formula; system; method; remark; ¹⁷O quadrupole coupling constant (C_Q) [MHz]
InGaZnO₄ in a low-density amorphous state at 5.53 g/cm³; "O atom (bonded to 1 In, 1 Ga and 1 Zn; 3.14 Å from the defect) at an O vacancy holding one H (charge -1; as H on metal; the missing O was bonded to 2 In, 1 Ga and 1 Zn; nearest metals Zn at 1.9 Å, Ga at 2.0 Å, In at 2.6 Å, In at 2.8 Å and Ga at 3.2 Å)"; HSE06 on r2SCAN geometries; "such values missed their lab check; a learned potential made the glass; metals trap two of the electrons, and in HSE06 such forms are almost never as stable as charge +1"; 5.94